- GeC5Si2 [Cm]: GFN1-xTB (tight binding) V/N 9.9 Å³/atom
- O6SnSr2Ti [I4/m]: DFT-PBEsol V/N 12.5 Å³/atom